- FeTiTe [F-43m]: r²SCAN+rVV10 shear modulus 85 GPa, Young's modulus 217 GPa
- monoclinic F7GeIn [P21]: DFT-r2SCAN shear modulus 37 GPa, Young's modulus 90 GPa
- orthorhombic As2STh2 [Pnma]: r²SCAN+rVV10 shear modulus 41 GPa, Young's modulus 106 GPa
- hexagonal BaNb2O4 [P63/mmc]: DFT-r2SCAN shear modulus 70 GPa, Young's modulus 181 GPa